According to B3LYP-D4/C-PCM, the first transition state in the aqueous cleavage of the Si-C bond of SiF3-C6H5 (a cluster model of a low-k film, as made or after a plasma) by HF (3 further explicit waters, etchant at 1 mol/L, associative path; at this point: Si-F forms and H transfer) has a d(Si–C) for the bond to the leaving group of 1.835 Å, an imaginary frequency magnitude of 200 cm-1, a r(Si–F, forming) of 2.352 Å and a bond angle between the attacking and departing groups of 83 °.